DFT results

Task: estimate the r²SCAN+rVV10 result for BaF2(111) [Fm-3m]/monolayer WS2 (remark: an idealized interface; this method failed its lab check).
Answer: relaxed-ion inverse interface capacitance 6.5 m²/F and ΔEOT (relaxed ions) 2.2 Å

Q: What does r²SCAN+rVV10 give for AlGaN2(010) [Pmc21]/Rh(100) [Fm-3m] (remark: an idealized interface; this method failed its lab check)?
A: The relaxed-ion inverse interface capacitance is -1.1 m²/F and the ΔEOT (relaxed ions) is -0.4 Å.

Task: estimate the r²SCAN+rVV10 result for P42/nmc ZrO2(101) on monolayer MoS2 (remark: it rests on a soft mode; an idealized interface; this method failed its lab check).
Answer: relaxed-ion inverse interface capacitance 10.2 m²/F and ΔEOT (relaxed ions) 3.5 Å

Q: What does r²SCAN+rVV10 give for Si2N2O(010) [Cmc21]/Ti(10-10) [P63/mmc] (remark: an idealized interface; this method failed its lab check)?
A: The relaxed-ion inverse interface capacitance is -1.1 m²/F and the ΔEOT (relaxed ions) is -0.4 Å.

Q: What does r²SCAN+rVV10 give for HfO2(10-1) [P21/c]/TiAl(101) [P4/mmm] (remark: an idealized interface; this method failed its lab check)?
A: The relaxed-ion inverse interface capacitance is -0.6 m²/F and the ΔEOT (relaxed ions) is -0.2 Å.

Task: estimate the r²SCAN+rVV10 result for Ga2O3(0001) [R-3c]/Pd(111) [Fm-3m] (remark: an idealized interface; this method failed its lab check).
Answer: relaxed-ion inverse interface capacitance -0.8 m²/F and ΔEOT (relaxed ions) -0.3 Å

Task: estimate the r²SCAN+rVV10 result for GeO2(10-10) [P3121]/Pt(111) [Fm-3m] (remark: an idealized interface; this method failed its lab check).
Answer: relaxed-ion inverse interface capacitance -1.1 m²/F and ΔEOT (relaxed ions) -0.4 Å

Q: What does r²SCAN+rVV10 give for La2Hf2O7(110) [Fd-3m]/W(110) [Im-3m] (remark: an idealized interface; this method failed its lab check)?
A: The relaxed-ion inverse interface capacitance is 1.6 m²/F and the ΔEOT (relaxed ions) is 0.5 Å.

Task: estimate the r²SCAN+rVV10 result for Nb2O5(100) [C2/c]/WN(0001) [P-6m2] (remark: it rests on a soft mode; an idealized interface; this method failed its lab check).
Answer: relaxed-ion inverse interface capacitance 0.1 m²/F and ΔEOT (relaxed ions) 0.0 Å

Q: What does r²SCAN+rVV10 give for HfO2(11-1) [P21/c]/WSi2(001) [I4/mmm] (remark: an idealized interface; this method failed its lab check)?
A: The relaxed-ion inverse interface capacitance is -0.2 m²/F and the ΔEOT (relaxed ions) is -0.1 Å.

Task: estimate the r²SCAN+rVV10 result for LaAlO3(10-14) [R-3c] (distorted by relaxation)/RuO2(100) [P42/mnm] (remark: an idealized interface; this method failed its lab check).
Answer: relaxed-ion inverse interface capacitance 1.1 m²/F and ΔEOT (relaxed ions) 0.4 Å

Task: estimate the r²SCAN+rVV10 result for Ga2O3(0001) [R-3c]/Pt(111) [Fm-3m] (remark: an idealized interface; this method failed its lab check).
Answer: relaxed-ion inverse interface capacitance -1.8 m²/F and ΔEOT (relaxed ions) -0.6 Å

Q: What does r²SCAN+rVV10 give for HfO2(10-1) [P21/c]/NiSi(011) [Pnma] (remark: an idealized interface; this method failed its lab check)?
A: The relaxed-ion inverse interface capacitance is 0.0 m²/F and the ΔEOT (relaxed ions) is 0.0 Å.

Q: What does r²SCAN+rVV10 give for HfZrO4(001) [P21]/Nb(100) [Im-3m] (remark: an idealized interface; this method failed its lab check)?
A: The relaxed-ion inverse interface capacitance is -0.8 m²/F and the ΔEOT (relaxed ions) is -0.3 Å.